First-principles data

TaCrMo4C4 in P2/m was studied in BLYP (remark: doubtful: it includes the strain energy of another functional's geometry), where its formation energy equals -0.13 eV per atom.